DFT results

r²SCAN predicts that LTO La2NiO4 has a shear modulus of elasticity of 69 GPa and a Young's modulus of 178 GPa.
r²SCAN gives Y2MoO6 (C2/c) a shear modulus of elasticity of 57 GPa and a Young's modulus of 149 GPa.
r²SCAN predicts that CsUSbO6 (Imma, #74) has a shear modulus of elasticity of 62 GPa and a Young's modulus of 153 GPa.
r²SCAN gives ScHf3N2 (P6_3/mmc, #194) a shear modulus of elasticity of 111 GPa and a Young's modulus of 270 GPa.
r²SCAN gives Ag2Au2Zn (C2/c) a shear modulus of elasticity of 20 GPa and a Young's modulus of 57 GPa.
r²SCAN predicts that Pd20Zn3P6 (Fm-3m, #225) has a shear modulus of elasticity of 33 GPa and a Young's modulus of 93 GPa.
r²SCAN gives LaMn6Ge6 (Cmmm, #65) a shear modulus of elasticity of 55 GPa and a Young's modulus of 131 GPa.
r²SCAN gives Cd5OS4 (I-4, #82) a shear modulus of elasticity of 17 GPa and a Young's modulus of 47 GPa.
r²SCAN gives VOs (Pm-3m, #221) a shear modulus of elasticity of 142 GPa and a Young's modulus of 367 GPa.
r2SCAN+rVV10 predicts that AgH2As3O9 (P-1, #2) has a shear modulus of elasticity of 22 GPa and a Young's modulus of 58 GPa.
r2SCAN+rVV10 predicts that Sc5Sb2Se (Pnma, #62) has a shear modulus of elasticity of 46 GPa and a Young's modulus of 116 GPa.
r²SCAN gives Si2BP (Pca21) a shear modulus of elasticity of 97 GPa and a Young's modulus of 231 GPa.
r²SCAN predicts that NbW4Si10 (I4/mmm) has a shear modulus of elasticity of 191 GPa and a Young's modulus of 445 GPa.
r²SCAN gives NaCaPt2Ge (Cc) a shear modulus of elasticity of 37 GPa and a Young's modulus of 96 GPa.
r2SCAN+rVV10 predicts that Hf2TaMn3 (P63/mmc) has a shear modulus of elasticity of 74 GPa and a Young's modulus of 181 GPa.
r²SCAN gives PrAlTeO6 (P-31c) a shear modulus of elasticity of 74 GPa and a Young's modulus of 192 GPa.
r²SCAN predicts that ThSnN (P4/nmm, #129) has a shear modulus of elasticity of 32 GPa and a Young's modulus of 84 GPa.
r²SCAN gives orthorhombic BaCl2 (Pnma) a shear modulus of elasticity of 13 GPa and a Young's modulus of 34 GPa.
r2SCAN+rVV10 predicts that alpha-PbO2-type germanium dioxide has a shear modulus of elasticity of 150 GPa and a Young's modulus of 380 GPa. As measured, GeO2 (amorphous, glass) has a Young's modulus of 43.3 GPa. As measured, GeO2 (amorphous, vitreous) has a shear modulus of 18.1 GPa (298 K).
r²SCAN predicts that Ba4Cu2Si21 (Ama2) has a shear modulus of elasticity of 61 GPa and a Young's modulus of 146 GPa.
r²SCAN predicts that Tb2Mg (I4/mmm) has a shear modulus of elasticity of 22 GPa and a Young's modulus of 55 GPa.
r2SCAN+U gives ilmenite-type manganese metagermanate a shear modulus of elasticity of 70 GPa and a Young's modulus of 186 GPa.
r²SCAN gives Nb2AlB6 (P6/mmm, #191) a shear modulus of elasticity of 162 GPa and a Young's modulus of 400 GPa.
r²SCAN predicts that Ca3Al2Ge3O12 garnet has a shear modulus of elasticity of 94 GPa and a Young's modulus of 234 GPa.